PET-OMAD-S (machine-learned potential) predicts that Cd₃HgZnSe₅ in Cm, No. 8 (Cm order with 67% unlike pairs) has an energy relative to the Cm order with 33% unlike pairs of 0.843 meV/atom.
DFT-LDA gives ordered SnS₁.₂₅Se₀.₇₅ in Cm, No. 8 (Cm order with 50% unlike pairs) an energy relative to the Cm order with 33% unlike pairs of -4.351 meV/atom.